First-principles data

Within LDA (VWN), a 2D form of TiCl2 (titanium chloride) (R3m) (1-layer slab) is found to have a calculated band gap Eg of 0.92 eV.

Within GGA-PBEsol, CaAg2Zn2 intermetallic (I4/mmm) is found to have a K0 of 66 GPa.

Within GGA-PBEsol, P_Al^0 (site 1 of 2) in In3GaAl2P6 (indium gallium aluminum phosphide) (Pm) (24-atom cell, μi = μi(pure element)) is found to have an energy of formation of 2.83 eV.

Within HSE, Cs3Ag3AsP (R3m) is found to have a Voigt–Reuss–Hill shear modulus of 7.04 GPa, a Young's modulus E in the Hill approximation of 18.86 GPa, a mixing enthalpy with respect to R-3m Cs3Ag3P2 and R-3m Cs3Ag3As2 of 0.586 meV atom⁻¹, a νH of 0.340, an aggregate compressional wave velocity VP of 2.377 km/s and a shear sound speed (polycrystalline) of 1.169 km/s.

Within PET-OMat-S (machine-learned potential), Eu2Zn3In (Cm) is found to have a Voigt–Reuss–Hill shear modulus of 19.76 GPa, a Young's modulus E in the Hill approximation of 51.14 GPa, a largest normal-mode wavenumber at the simulation cell's Brillouin-zone center of 160.9 cm^-1, a mixing enthalpy with respect to Imma EuIn2 and Imma EuZn2 of 5.843 meV atom⁻¹, a νH of 0.294 and an aggregate compressional wave velocity VP of 3.097 km/s.

Ru4CoNi3Al8 intermetallic (I4/mmm) was studied in PET-OMat-S (machine-learned potential), where its shear sound speed (polycrystalline) equals 4.009 km/s and its ΘD (elastic) equals 566.7 K.

Zn_Cu in TlCuS (thallium copper sulfide) (P4/nmm) (substituted fraction x = 1/8) was studied in r²SCAN (remark: doubtful: it includes the strain energy of another functional's geometry), where its substitution energy equals -0.04 eV.

MgAg2GeO4 (100) (I-4) (10.0 Å thick film) was studied in HSE12s, where its CBM depth below vacuum equals 4.98 eV.

The (100) surface of RbAgI2 (I-4m2) (4.5 Å film) was studied in r²SCAN, where its CBM depth below vacuum equals 2.57 eV.

Sb substituting for P in BaGaP2O8 (P-3) (1 in 6) was studied in HSEsol, where its density of states N(E) averaged over approximately EF ± 0.4 eV equals 0.447 states/eV per atom.

Within optB86b-vdW, In2Ga4PAs5 (P3m1) (remark: doubtful: it includes the strain energy of another functional's geometry) is found to have a formation energy per atom of -0.24 eV per atom.

YSc2Al intermetallic (P4mm) was studied in HSE (remark: doubtful: it includes the strain energy of another functional's geometry), where its formation energy per atom equals -0.21 eV per atom.